## the gas-phase reaction HfCp2Cl2 + SiH3NHSiH3 → Hf(N(SiH3)2)CpCl2 + CpH, second reactant: a molecular model of an imide bridge; surface modeled: silicon nitride
PBE0-D3(BJ)//ωB97X-D3(BJ) results
remark: not checked against measurements
enthalpy of reaction at 298 K: 51.2 kJ/mol